First-principles data

Ca5As8 [C2/m] | LDA | formation energy: -0.87 eV/atom
ordered Sr0.5Ca0.5O2 [C2] | HSE06 | computed band gap: 5.10 eV
delafossite silver indium oxide, uniaxial [11-20] strain of -3%, laterally clamped | PBEsol | energy relative to the unstrained cell: 7.432 meV/atom | uniaxial stress, positive in tension: -5.570 GPa
Nb2Ca4O9 [P63/m] | MACE-MPA-0 (machine-learned potential) | formation energy: -3.07 eV/atom
PtPdGe [P63mc] | optB88-vdW | formation energy: -0.35 eV/atom
ZnSc2HfO6 [R-3] | TM | hole mass (harmonic mean over directions): 1.232 m_e
TaLiNaCsS4 [I-4], at a pressure of 4 GPa | vdW-DF3-opt2 | volume: 24.0 Å³/atom
RbK2ScBr6 [R3] | HSE06 (remark: doubtful) | hole mass (harmonic mean over directions): 7.960 m_e
PbGaHf4 [I422] | TM | density of states within about 0.2 eV of the Fermi level: 0.603 states/eV per atom
TaHf2Mo3Al2 [C2] | r2SCAN+D3(BJ)-ATM | formation energy: -0.17 eV/atom
Pd2Au [I4/mmm] | r2SCAN | mean distance to the nearest neighbour: 2.783 Å | lattice constant a: 2.808 Å | lattice constant c: 12.05 Å | mean distance from the Au site to its 12 nearest neighbours: 2.837 Å
Mg2SeBr2 [P-3m1] | RS-DDH | computed smallest direct gap: 4.885 eV
In3AlSb4 [Amm2] | LDA | volume: 32.4 Å³/atom
GeTi2SiSb2 [P-4m2] | PBEsol | bulk modulus: 116 GPa
Sn2Si3C4Ge [I-4m2] | revTPSS | density of states within about 0.2 eV of the Fermi level: 0.141 states/eV per atom
BaSrIr2Ge6 [Amm2] | MACE-MPA-0 (machine-learned potential) (remark: without LO-TO splitting) | highest zone-center phonon: 222 cm-1
Ta4CN3 [Pmm2] | PBEsol | density of states within about 0.2 eV of the Fermi level: 0.400 states/eV per atom | shear modulus (Hill average): 231.1 GPa | Young's modulus (Hill average): 567.1 GPa | Poisson's ratio (Hill average): 0.227 | longitudinal speed of sound in a polycrystal: 6.607 km/s | transverse speed of sound in a polycrystal: 3.926 km/s
AlGaNAs [P2221], +1% (010) biaxial strain | PBEsol (remark: doubtful: the average over energy may be far from the value at the Fermi level itself, and can even change the other way) | density of states within about 0.2 eV of the Fermi level: 0.181 states/eV per atom
CuPdCaP2 [I-4m2] | LDA | volume: 15.3 Å³/atom
RhTiAs [F-43m], uniaxial [111] strain of +2%, laterally clamped | HSE06 | computed smallest direct gap: 2.334 eV | energy relative to the unstrained cell: 4.940 meV/atom | uniaxial stress, positive in tension: 5.513 GPa
CrAuO2 [Cmcm] | MACE-MPA-0 (machine-learned potential) | bulk modulus: 129 GPa
NaIn2GaI4 [P2/m], -1.5% uniaxial strain along [001] | r2SCAN | longest distance from In to its first shell of neighbours: 3.496 Å | mean transverse strain: 0.597 %
BiNa3Se4 [Cmmm] | r2SCAN (remark: doubtful: it relaxed to a cell whose proportions differ from the given one's by over 8%) | lowest optical phonon at the zone centre (negative if imaginary): 49.16 cm⁻¹
Au2AgZn [P4mm] | PET-MAD-S 1.6 (machine-learned potential) (remark: doubtful: it relaxed to a cell whose proportions differ from the given one's by over 8%) | formation energy: -0.08 eV/atom
ordered Rb0.25K0.5Na0.25Br [P2/m], -1.5% (001) biaxial strain | PBEsol | lowest optical phonon at the zone centre (negative if imaginary): 36.97 cm⁻¹ | mean electronic relative permittivity: 2.703 | long-wavelength refractive index (mean over directions): 1.644
ordered In0.75Ga0.25P0.25Sb0.75 [Amm2] | r2SCAN | lattice constant a: 4.436 Å | lattice constant b: 8.938 Å | lattice constant c: 12.61 Å | density: 5.385 g/cm³ | mean distance to the nearest neighbour: 2.669 Å | mean distance from In to its 4 nearest neighbours: 2.762 Å
CdSiN2 [I-42d], at a pressure of 15 GPa | r2SCAN | static dielectric constant: 9.8
Ca8Cd3Ag [P422], on the lattice of Ca8Zn3Ag | r2SCAN | lowest optical phonon at the zone centre (negative if imaginary): 17.25 cm⁻¹
ZrNi2Cu [I-4m2] | SevenNet-l3i5 (machine-learned potential) | formation energy: -0.33 eV/atom
AgCs3O [P63/mmc] | r2SCAN | density: 4.270 g/cm³ | mean distance to the nearest neighbour: 3.065 Å | lattice constant a: 8.092 Å | lattice constant c: 7.167 Å | mean distance from Ag to its 12 nearest neighbours: 4.208 Å
ordered Sn0.25Ge0.75 [P3m1], uniaxial [11-20] strain of -1% | r2SCAN+D3(BJ) | density of states within about 0.2 eV of the Fermi level: 0.047 states/eV per atom
InRhSc4 [P4/mmm], using the Hf4RhIn cell parameters | r2SCAN | mean distance to the nearest neighbour: 2.910 Å | mean distance from the Sc site to its first shell of neighbours: 3.121 Å